According to revTPSS, CdMgGe2P4 [I-4, tetragonal] ((001) in-plane biaxial strain of +2.4%) has a computed band gap of 1.3 eV.

At the GGA-PBE level, LiGa3 [Pm-3m, cubic] ((111) in-plane biaxial strain of -1.6%) shows a computed band gap of 0.0 eV.